Simulation summary

Task: estimate the PW91 result for rutile TiO2 (P42/mnm) (at 4.5 GPa) (remark: doubtful: it includes the strain energy of another functional's geometry).
Answer: enthalpy relative to the Fd-3m phase -382.8 meV/atom